Computed values

Q: What does r2SCAN + T-matrix and Boltzmann transport give for Se replacing C in 3C-SiC (q = +2, defect density 1×10²⁰ cm⁻³, without phonon-carrier scattering) (remark: this method missed its lab check on dopants that give free carriers; may not be converged in the phonon mesh)?
A: The lattice thermal conductivity at 300 K with defect scattering from the mass difference only is 230 W/(m K).